Calculated properties

We ran rev-vdW-DF2 on the dissociation of adsorbed Al(CH3CH(CH2)CH3)2I into adsorbed Al(CH3CH(CH2)CH3)I and CH3CH(CH2)CH3 on Al/Sc-terminated Al3Sc(111) and found that its d(Al–C) at the transition state for the bond being cleaved is 2.77 Å, its ν‡ (magnitude of the imaginary frequency, fixed slab) is 104 1/cm, its Bader charge on the adsorbate in the transition state (net) is -1.19 e and its E_ZPE(TS) − E_ZPE(IS) is -0.02 eV.

We ran r2SCAN+rVV10 on a free-standing (112) film of 8 cation layers cut from tetragonal (P42/nmc) ZrO2 (indexed on a 3.6 × 3.6 × 5.2 Å cell, with 3 NH3 taken up on each face per 37 Å² cell) (remark: not checked against measurements; it may have no barrier to the lower form; only metastable) and found that its avg. M–NH2 bond length (surface NH2, bound to 1 cation) is 2.15 Å, its average Bader charge per surface NH2 with 1 cation neighbor is -0.65 e, its mean q_Bader of NH3 at the surface (cation coordination number 0) is -0.02 e, its avg. M–NH3 bond length (surface NH3, bound to 1 cation) is 2.35 Å, its average Bader charge per surface NH3 with 1 cation neighbor is 0.04 e and its average bond length d_avg of surface O coordinated to 3 metal atoms is 2.13 Å.